Q: What does PBEsol give for one adsorbed Ir atom on an V(110) substrate?
A: The distance to the closest V atom at the energetically most favorable site is 2.29 Å, the adsorption height at the most stable site, measured from the clean surface's topmost atom is 1.70 Å, the Bader charge at the most stable site is -1.04 e and the absolute Hirshfeld spin moment of the adatom at its most stable site is 0.00 μ_B.